Crystal	Symmetry	Method	Rigidity modulus [GPa]	Elastic modulus (E) [GPa]
CaCl2Co2O8Te3	P2_1/c	r2SCAN+U+rVV10	18	47